Simulation summary

| Crystal | Case | Method | Remark | Result |
|---|---|---|---|---|
| amorphous In-Ga-Zn oxide (In:Ga:Zn = 3:2:1) | O atom (neighbours In at 2.06 Å (which has 6 O), In at 2.12 Å (5 O), In at 2.13 Å (6 O), In at 2.18 Å (6 O)), defect-free, quenched sample 1, 1 eV broadening, energy scale calibrated to ZnO's measured peak | r2SCAN with half a core hole | not checked against measurements; a learned potential made the glass | peak cross-section of the O K-edge absorption (1st of 3 peaks) 0.57 Mb; peak cross-section of the O K-edge absorption (2nd of 3 peaks) 1.16 Mb; peak cross-section of the O K-edge absorption (3rd of 3 peaks) 1.19 Mb |
| amorphous indium-gallium oxide (3:1 In:Ga) | O atom (neighbours Ga at 1.86 Å (which has 4 O), Ga at 2.09 Å (6 O), In at 2.19 Å (6 O), In at 2.40 Å (6 O)), defect-free cell from quench 6, reconstructed into a lower-energy geometry, 1 eV spectral smearing, energy scale anchored to the experimental peak of ZnO | r2SCAN with a full core hole | not checked against measurements; a learned potential made the glass | peak cross-section of the O K-edge absorption (1st of 6 peaks) 0.77 Mb; peak cross-section of the O K-edge absorption (2nd of 6 peaks) 0.76 Mb; peak cross-section of the O K-edge absorption (3rd of 6 peaks) 0.85 Mb; peak cross-section of the O K-edge absorption (4th of 6 peaks) 0.98 Mb; peak cross-section of the O K-edge absorption (5th of 6 peaks) 0.52 Mb; peak cross-section of the O K-edge absorption (6th of 6 peaks) 0.38 Mb |
| amorphous Ga-Zn oxide (Ga:Zn = 1:2) | O atom (neighbours Ga at 1.83 Å (which has 5 O), Zn at 1.88 Å (4 O), Zn at 1.94 Å (4 O)), defect-free, quenched sample 6, 1 eV broadening, energy scale calibrated to ZnO's measured peak | LAK with a full core hole on r2SCAN geometries | not checked against measurements; a learned potential made the glass | peak cross-section of the O K-edge absorption (1st of 4 peaks) 0.83 Mb; peak cross-section of the O K-edge absorption (2nd of 4 peaks) 0.81 Mb; peak cross-section of the O K-edge absorption (3rd of 4 peaks) 0.85 Mb; peak cross-section of the O K-edge absorption (4th of 4 peaks) 0.42 Mb |
| In₂O₃ (amorphous) | O atom (neighbours In at 2.10 Å (which has 6 O), In at 2.24 Å (6 O), In at 2.31 Å (6 O), In at 2.31 Å (6 O)), no defects, quench #5, broadening = 1 eV, energy calibrated to expt. ZnO peak | r2SCAN with a full core hole | not checked against measurements; a learned potential made the glass | peak cross-section of the O K-edge absorption (1st of 2 peaks) 1.15 Mb; peak cross-section of the O K-edge absorption (2nd of 2 peaks) 0.74 Mb |